Simulation summary

compound & symmetry & system & functional & remark & result \\
\hline
GaN(0001), with three F for every four top Ga atoms, after replacing 2.9 N per nm² by 3 F each & - & 1.05 nm² cell & HSE06//r²SCAN+rVV10 & a rebuilt layer, which a real surface needn't reach; the polar slab has an unscreened field & vacuum level shift relative to the unmodified surface, referenced to the electrostatic potential deep in the slab 0.30 eV \\
C & Fd-3m & O on C's site next to a vacancy of C, net spin 3 μB at charge -1 and 2 μB at charge -2 & DD-r²SCAN & the spin is unsure; a lower electronic state was found; such values missed their lab check & PL FWHM (0 K, hole capture, initial charge -2) 0.32 eV \\
dissociation of adsorbed SiH4 into adsorbed SiH3 and H on Cl-precovered Mo(321) (7.2 Cl atoms per nm²) & - & A = 1.11 nm² & RPBE//rev-vdW-DF2 & not checked against measurements; an adsorbed state may be short-lived; it may split as it lands & ΔrE for separately adsorbed species -1.51 eV \\
amorphous oxide of In and Ga in the atomic ratio 1:2 & - & Ga atom (neighbours O at 1.87, 1.88, 1.92, 1.97 and 2.06 Å; nearest metal Ga at 2.87 Å; 2.35 Å from the defect) at interstitial H (charge +1; as a hydroxyl; nearest metals Ga at 2.3 Å, Ga at 2.4 Å, In at 2.8 Å, Ga at 3.0 Å and Ga at 3.0 Å) & LAK on r²SCAN geometries & such values missed their lab check; a learned potential made the glass & quadrupole interaction constant C_Q of the ⁷¹Ga nucleus -17.9 MHz; asymmetry ηQ of the quadrupole coupling tensor 0.17 \\
gas-phase ion-pair formation e⁻ + Nb(tBu)Cl4 → Nb(tBu)Cl3⁺ + Cl⁻ + e⁻ & - & - & PBE0-D3(BJ)//ωB97X-D3(BJ) & not checked against measurements & 0 K thermochemical threshold energy 6.39 eV \\
dissociation of adsorbed SiH3CH3 into adsorbed SiH2CH3 and H on PF3-precovered Ni/Si-terminated NiSi(111) (2.6 PF3/nm²) & - & A = 1.16 nm² & harmonic transition-state theory on optB88-vdW//rev-vdW-DF2 & the same calculation in rev-vdW-DF2 missed its lab check on clean surfaces' barriers; the layer rearranges into a higher form than its reference, and a lower one may exist & log10 of the reverse rate constant in s⁻¹ at 300 °C, per site at unit coverages -2.0 \\
fluorinated (-111)-oriented slab of monoclinic HfO2 with 18.3 × 10¹⁴ fluorine atoms per cm² & - & ligand transfer F* + Al(CH3)3 → CH3* + AlF(CH3)2, which hands CH3 to a top Hf atom (originally bonded to 5 F and 3 O; already with 2 CH3 in place of as many F), cell area 1.31 nm² & HSE06-D3(BJ)//r²SCAN+rVV10 & not checked against measurements; a surface atom is also pulled from its site; the starting surface has a lower form; the surface is metastable, as it has a lower form & reaction energy from the separated reactants to the separated products 0.77 eV; reaction energy from the separated reactants to the adsorbed products, before desorption -1.42 eV; E_des of the gaseous product 2.19 eV \\
cubic SrTiO3 (Pm-3m) with Ta at 6.25% of the Ti positions and a dopant density of 1.0 × 10²¹ /cm³ & - & periodically doped with neutral impurities, r2SCAN cell parameters from before doping, excluding SOC & r²SCAN & not checked against measurements; forms that distort the whole host were lower & number of free electrons donated by each dopant atom 1 \\
amorphous SiO2 with 4.1 OH per nm² & - & reaction O-H* + O-Y(MeCp)2* → (O)2Y(MeCp)* + MeCpH (later ligand exchange; following O-H* + Y(MeCp)3 → O-Y(MeCp)2* + MeCpH; the grafted Y is bonded to one O and one OH of the surface), 1.45 nm² cell & r²SCAN+rVV10 & this method missed its lab check on barriers; one patch of a glass that a learned potential made & forward barrier relative to the initial state of the path 0.72 eV; E(TS) − E(adsorbed products) 0.67 eV \\
amorphous oxide of Ga and Zn in the atomic ratio 1:5 & - & Zn atom (bonded to 4 O; 3.61 Å from the defect) at an O vacancy (charge 0; the missing O was bonded to 4 Zn; nearest metals Zn at 1.5 Å, Zn at 1.8 Å, Zn at 1.9 Å, Zn at 2.5 Å and Zn at 3.3 Å) & LAK on r²SCAN geometries & such values missed their lab check; a learned potential made the glass & zinc-67 quadrupolar coupling C_Q -10.8 MHz \\
surface reaction CH3OH(ads) → CH3(ads) + OH(ads) on C2H5-covered Ru(0001) (5.9 C2H5 per nm²) & - & A = 1.02 nm² & rev-vdW-DF2 & this method missed its lab check on clean surfaces' barriers; the program warned about an electronic state; a lower path, on which other bonds change too, may exist & forward activation barrier from the adsorbed reactant 2.22 eV; activation energy of the reverse reaction from the separately adsorbed products 2.33 eV; energy of the activated complex relative to the reactant in the gas phase 1.90 eV \\
otherwise H-covered 3C-SiC(001)-2×1 & - & reaction SiH2(g) → SiH2* (addition to dangling bonds; one Si atom bonds to the bare site) at a bare Si atom, a neighbouring Si bears H, 1.52 nm² cell & r²SCAN+rVV10 & this method missed its lab check on barriers; no saddle was found & activation barrier relative to the start of the reaction pathway 0.00 eV \\
hydroxylated (-111) face of monoclinic-phase ZrO2 bearing 4.5 bridging OH groups per square nanometer & - & C atom (bonded to 3 H and In, and to Zr of the surface) of intact adsorbed InMe3, surface coverage 0.75 nm⁻² & PBEsol ΔSCF on r²SCAN+rVV10 geometries & not checked against measurements; a bond of the surface opens & EB(C 1s) − EB(C 1s, C bonded to 3 H and In in gas-phase InMe3) -1.28 eV \\
gas-phase dissociation WO2(OtBu)2 → WO(OtBu)2 + O & - & - & r²SCAN-D4//ωB97X-D3(BJ) & not checked against measurements & bond strength (BDE, 0 K) 7.32 eV \\
Ni2Si & Pnma & interstitial B, most stable site, B taken from α-rhombohedral B & r²SCAN+rVV10 on rescaled r²SCAN geometries & not checked against measurements & solution energy without ZPE correction 2.18 eV \\
TaN & P-6m2 & (01-12) surface, WC-type structure, 16.3 Å slab, relaxed in the 1×1 cell, cut between atomic planes 0.42 Å apart, with N outermost on one side and Ta on the other, on the side cut with N outermost, for the outermost N atom & r²SCAN & r2SCAN probably overstates the clean faces' magnetism & outward relaxation relative to the bulk-terminated position -0.09 angstrom; in-plane displacement from the bulk position 0.59 angstrom; net Bader charge -1.39 e; minimum N-Ta distance 1.917 angstrom; local magnetic moment 0.00 μB \\
am-InGaZnO4 & - & Zn atom (neighbours O at 1.93, 2.04 and 2.04 Å; H at 1.69 Å; nearest metal Zn at 2.70 Å; 1.69 Å from the defect) at an O vacancy holding one H (charge 0; as H on metal; the missing O was bonded to 1 Ga and 3 Zn; nearest metals Zn at 1.7 Å, Zn at 1.9 Å, Ga at 2.1 Å, Zn at 2.2 Å and In at 3.4 Å) & HSE06 on r²SCAN geometries & a learned potential made the glass; it may ionize in a larger cell; this form is never the stable one in HSE06 & Ns↑ − Ns↓ in the atom's PAW sphere -0.002 electrons; atomic p spin population (PAW sphere) 0.017 electrons; d spin density integrated over the atom's PAW sphere 0.025 electrons \\
zircon (ZrSiO4) & - & lanthanum on the zirconium site (La_{Zr}), charge +1, spin 1, about C1 symmetry, nucleus: O with 1 Si at 1.60 Å, 1 Zr at 2.14 Å and 1 La at 2.44 Å, 2.43 Å from the atom with the most spin & DD-PBE0 on HSE06 geometries & the defect's images may have set the spin's place & a_iso(¹⁷O) -2.54 MHz; anisotropic part b of the ¹⁷O hyperfine interaction (A∥ = a_iso + 2b) -7.23 MHz; electric quadrupole interaction constant eQV_zz/h of O-17 3.45 MHz; net unpaired spin inside the atomic Voronoi polyhedron 0.079 electrons \\
amorphous In-Ga-Zn oxide (In:Ga:Zn = 3:1:2) & - & O atom (bonded to 1 In, 1 Ga and 1 Zn; 3.32 Å from the defect) at interstitial H (charge -1; as a hydroxyl; nearest metals Ga at 2.3 Å, Zn at 2.5 Å, In at 2.6 Å, In at 2.8 Å and Zn at 2.8 Å) & LAK on r²SCAN geometries & such values missed their lab check; a learned potential made the glass; it may ionize in a larger cell; metals trap two of the electrons, and in HSE06 such forms are almost never as stable as charge +1 & ¹⁷O C_Q 3.76 MHz \\
gaseous Sb(SiMe3)Cl2⁺ & - & doublet, cation of: dichloro(trimethylsilyl)antimony & ωB97X-D3(BJ) & - & vibrational zero-point energy 3.109 eV \\
rutile TiO2 & P42/mnm & vacancy of Ti, net spin 1 μB at charge -3 and 0 μB at charge -4 & r²SCAN & one charge is never the lowest (negative U); one charge would lose its carrier to a band; depends on the cell's size; such values missed their lab check & effective phonon energy ħΩ in charge state -3, along the -3/-4 configuration coordinate 28 meV; Franck–Condon shift dFC in charge state -4, from the geometry of charge state -3 1.21 eV; Huang–Rhys factor in charge state -4, starting from the geometry of charge state -3 29; effective phonon energy ħΩ in charge state -4, along the -3/-4 configuration coordinate 37 meV; emission FWHM at 0 K for electron capture in charge state -3 0.61 eV \\
single F-for-O substitution in an amorphous oxide with cation composition In:Ga:Zn = 2:2:1 & - & site-averaged value & HSE06 (relaxed in HSE06) & a learned potential made the glass; not checked against measurements; a lower hop is often missed; one hop doesn't show how mobile it is & lowest single-jump migration energy of F (charge +1) 1.66 eV \\
2H-WSe2 & P6_3/mmc, No. 194 & vacancy–hydrogen complex (Vac_{W}–H_{i}), 2H polytype, at the measured lattice, charge -2, Cs but nearly C2v symmetry, local vibrational mode: the highest of 3 & GGA-PBEsol & - & harmonic frequency 1198 cm^-1 \\
amorphous oxide of In and Zn in the atomic ratio 1:1 & - & O atom (bonded to 3 In and 1 Zn; 2.62 Å from the defect) at an O vacancy with one H 2.0 Å away (charge -1; as H on metal; the missing O was bonded to 3 In and 1 Zn; the metals nearest to the vacant site are Zn at 1.5 Å, In at 2.0 Å, In at 2.3 Å, In at 2.8 Å and In at 3.0 Å) & HSE06 on r²SCAN geometries & such values missed their lab check; a learned potential made the glass; it may ionize in a larger cell; metals trap two of the electrons, and in HSE06 such forms are almost never as stable as charge +1 & ¹⁷O C_Q -2.57 MHz \\